* rutile NiF2 (space group P4_2/mnm), -1.6% biaxial strain parallel to (001): MACE-MPA-0 (machine-learned potential) lowest ω_opt(Γ) (< 0 if imaginary) -44.88 cm⁻¹